Simulation summary

| Compound | Space group | Case | Method | Remark | Result |
|---|---|---|---|---|---|
| clean β-Si<sub>3</sub>N<sub>4</sub>(10-10) surface | - | Cl atom (in Cl2Si; bonded to Si; one of 2 alike) of reacted SiCl4 (split into Cl2Si (on N) and 2 × Cl (on Si)), coverage 0.76 per nm² | r²SCAN on r²SCAN+rVV10 geometries | other products may be lower | atoms-in-molecules (AIM) charge on Cl in the ground state -0.74 e; Bader charge on core-ionised Cl, counting the hole's positive charge 0.02 e; screening electrons gained by the adsorbate with the core hole (Bader count, which overstates charge transfer) 0.19 |
| bixbyite-structure In<sub>2</sub>O<sub>3</sub>(111) after fluorination, 10.1 F·nm⁻² | - | etch step *InF3 + *O + HF(g) + HF(g) → *InF3-F + *O-H + HF(g) (HF splitting its H-F bond over InF3 and O, with a second HF as the proton's relay), at a site with one In that starts bonded to O at 2.09, O at 2.17, O at 2.29, F at 2.11, F at 2.16 and F at 2.24 Å, 1.78 nm² cell | RPBE//r²SCAN+rVV10 | not checked against measurements; a surface atom is also pulled from its site; the surface has many forms, and lower ones may exist | energy of the separated products relative to the separated reactants 0.05 eV; ΔE<sub>rxn</sub> from isolated reactants to adsorbed products (before desorption) -0.26 eV; energy required to desorb the volatile reaction product 0.31 eV |
| molybdenum phosphide | P-6m2 | free-standing 3.02 nm thick (0001) film, 19 atomic layers, both faces Mo-terminated, with 5.5 H atoms/nm² adsorbed in an ordered layer on the top face | PBEsol on rescaled r²SCAN geometries | this method missed its lab check on elements' work functions | mean work function φ (upper and lower surfaces) 4.24 eV |
| SiH<sub>3</sub>N(CH<sub>3</sub>)<sub>2</sub>* → SiH<sub>2</sub>N(CH<sub>3</sub>)<sub>2</sub>* + H* over Si-terminated NbSi<sub>2</sub>(10-12) in the presence of 7.8 CH<sub>3</sub> per nm² | - | 1.53 nm² cell | r²SCAN+rVV10//rev-vdW-DF2 | the same calculation in rev-vdW-DF2 missed its lab check on clean surfaces' barriers; the surface itself rearranges; may include a further rebuilding of the surface; getting through the layer probably has a higher barrier | forward barrier E<sub>a</sub>,fwd, referenced to the adsorbed reactant 0.50 eV; energy of the activated complex relative to the reactant in the gas phase 0.12 eV |
| aqueous [Co(C5H7O2)(H2O)4]²⁺ | - | octahedral, singlet, ligand bound by 2 carbonyl O; ligand, in any protonation state: acetylacetonate | ωB97M-V/SMD//B3LYP-D4 with 12 explicit outer waters | - | net IAO charge on the outer-sphere waters 0.67 e |
| hydroxylated (101) face of α-cristobalite (SiO<sub>2</sub>) bearing 4.9 Q³ silanols per nm² | - | etch step (*NH)SiF(CH3)2 + HF(g) → *NH2 + SiF2(CH3)2(g) (HF breaking the last Si-N back bond), 1.63 nm² cell | RPBE//r²SCAN+rVV10 | not checked against measurements | reactant adsorption energy (negative if bound) -0.12 eV; energy of the separated products relative to the separated reactants -0.94 eV; ΔE<sub>rxn</sub> from isolated reactants to adsorbed products (before desorption) -0.84 eV; energy required to desorb the volatile reaction product -0.10 eV |
| bare CoSi2(111), ending in a Si-Co-Si trilayer | - | surface Co atom (bonded to 7 Si, and to Hf of the adsorbate; 0.6 Å below the adsorbate-free surface's top heavy atom; one of 3 alike) beside intact adsorbed HfCp(NMe2)3, coverage 0.91 per nm² | RPBE ΔSCF on r²SCAN+rVV10 geometries | its lab check passed, but had no case like this; partly dissociated, with a bond stretched by over 18% | XPS chemical shift of Co 2p3/2 from the substrate component -0.15 eV |
| hydroxylated monoclinic HfO2(-111), with 2.3 terminal OH and 2.3 bridging OH per nm² | - | N atom (in C6H18N3Sn; bonded to 2 C and Sn) of the adsorbed product of the step O-H* + Sn(NMe2)4 → O-Sn(NMe2)3* + HNMe2, coverage 0.76 per nm² | r²SCAN ΔSCF on r²SCAN+rVV10 geometries | its lab check passed, but had no case like this; the product may have lower forms | binding energy E<sub>b</sub> of the nitrogen 1s level with respect to the vacuum level of the surface without adsorbates (calibrated to one measured line) 402.93 eV |